Compound & System & Theory & Remark & Result \\
\hline
a-InGaZnO (In:Ga:Zn = 1:3:6) & O atom (bonded to 2 Ga and 2 Zn at 1.85 to 2.13 Å), sample 1, generated by quenching, no defect introduced & r2SCAN & such values missed their lab check; a learned potential made the glass & NQCC C_Q for ¹⁷O -3.62 MHz; quadrupolar asymmetry parameter η$_Q$ 0.24 \\
low-density amorphous InGaZnO$_4$ (4.75 g/cm³) & O atom (bonded to 2 In and 1 Ga; 3.20 Å from the defect) at an O vacancy (charge 0; the missing O was bonded to 1 In and 2 Ga; nearest metals In at 1.6 Å, Ga at 1.6 Å, Ga at 2.5 Å, Ga at 3.3 Å and Ga at 3.6 Å) & r2SCAN & such values missed their lab check; a learned potential made the glass; includes a lasting rearrangement of the glass & NQCC C_Q for ¹⁷O 5.41 MHz; quadrupolar asymmetry parameter η$_Q$ 0.28 \\
amorphous InGaO_x (In/Ga = 1/5) & O atom (bonded to 1 In and 2 Ga; 3.12 Å from the defect) at interstitial H (charge -1; as a hydroxyl; nearest metals Ga at 2.5 Å, Ga at 2.5 Å, Ga at 2.7 Å, Ga at 3.0 Å and Ga at 3.1 Å) & LAK on r2SCAN geometries & such values missed their lab check; a learned potential made the glass; metals trap two of the electrons, and in HSE06 such forms are almost never as stable as charge +1; includes a lasting rearrangement of the glass; the sign means little, as η is near 1 & NQCC C_Q for ¹⁷O 4.91 MHz \\
a-InGaZnO (In:Ga:Zn = 2:3:1) & O atom (bonded to 1 In and 2 Ga; to 1 In, 2 Ga and 1 Zn without the defect; 3.48 Å from the defect) at interstitial H (charge +1; as a hydroxyl; nearest metals Ga at 2.4 Å, Ga at 2.5 Å, Ga at 2.8 Å, Ga at 2.8 Å and In at 3.2 Å) & LAK on r2SCAN geometries & such values missed their lab check; a learned potential made the glass & NQCC C_Q for ¹⁷O -3.45 MHz \\